Simulation summary

Compound & Symmetry & Functional & Remark & Formation energy [eV per atom] \\
\hline
tetragonal ZrIr2As2 & I4/mmm, tetragonal & MS-PBEl & doubtful: it includes the strain energy of another functional's geometry & -0.30 \\
GaAl3P3Sb & R3m & PBEsol & - & -0.37 \\
LuInAl2O6 & P-3m1 & mBEEF & - & -3.02 \\
orthorhombic BaCaNb2B8 & Immm, orthorhombic & optB88-vdW & doubtful: it includes the strain energy of another functional's geometry & -0.46 \\
tetragonal TiPtO4 & I41md, tetragonal & HSE06 & doubtful: it includes the strain energy of another functional's geometry & -1.87 \\
Mg3Zn2Se2Te3 & Imm2 & PBEsol & - & -0.74 \\
orthorhombic TiTe (titanium(II) telluride) & Pnma, orthorhombic & HSE06 & - & -0.79 \\
trigonal Nb4S3Se2Te3 & P3m1, trigonal & rVV10 & - & -0.74 \\
rhombohedral Al3B2P3As2 & R3m, rhombohedral & PBEsol & - & -0.19 \\
cubic YRhSe & F-43m, cubic & SevenNet-0 (machine-learned potential) & - & -0.94 \\
tetragonal AgIn5 & P4/mmm, tetragonal & MS2 & doubtful: it includes the strain energy of another functional's geometry & 0.01 \\
Pt4Se3S5 & Pm & optB88-vdW & doubtful: it includes the strain energy of another functional's geometry & -0.44 \\
monoclinic Zr2TiS3H3Cl3 & Cm, monoclinic & rVV10 & - & -1.36 \\
rhombohedral Li2ScO6Cl & R-3, rhombohedral & r2SCAN & - & -1.23 \\
tetragonal PdPtS2 & I4122, tetragonal & WC & - & -0.42 \\
monoclinic Pb2ZnO2Cl2 & C2/m, monoclinic & rVV10 & - & -1.44 \\
rhombohedral Ga3NO3 & R-3m, rhombohedral & r2SCAN & - & -1.63 \\
Heusler TiFe2Sn & Fm-3m & r2SCAN & doubtful: the run may have ended in a false, metastable or unconverged electronic or spin state & -0.07 \\
monoclinic Ba2SrMg2P4 & C2/m, monoclinic & PBEsol+D3(BJ) & doubtful: it includes the strain energy of another functional's geometry & -1.06 \\
K4BaSnSe2Te2 & Pm & PET-OMat-S+D3(BJ) (machine-learned potential) & - & -1.01 \\
tetragonal AgCu2I4 & P-42m, tetragonal & r2SCAN & - & -0.37 \\
orthorhombic V3Co6ZnGa2 & Immm, orthorhombic & r2SCAN & - & -0.27 \\
HfNiCuIn & F-43m & HSE06 & - & -0.37 \\
rhombohedral WRu3C4 & R3m, rhombohedral & r²SCAN+D3(BJ) & - & 0.46 \\
tetragonal Mg2Sc3Ag & P4/mmm, tetragonal & PET-OMat-S (machine-learned potential) & - & -0.12 \\
monoclinic BaSrMgB2S6 & Cm, monoclinic & r2SCAN & - & -1.46 \\
rhombohedral SrCu4P2 & R-3m, rhombohedral & SCAN & doubtful: it includes the strain energy of another functional's geometry & -0.46 \\
rhombohedral MoGeO2 & R-3m, rhombohedral & rMS-RPBEl & doubtful: it includes the strain energy of another functional's geometry & -1.04 \\
trigonal Ba2ZnAu & P3m1, trigonal & rSCAN & - & -0.32 \\
triclinic Ba2Ga2Al2Se5S3 & P1, triclinic & r²SCAN+D4 & - & -1.48 \\
cubic Cs2AuBr & Fm-3m, cubic & PET-MAD-S 1.6 (machine-learned potential) & - & -1.23 \\
tetragonal HfV3N4 & I4/mmm, tetragonal & MACE-MPA-0 (machine-learned potential) & - & -1.17 \\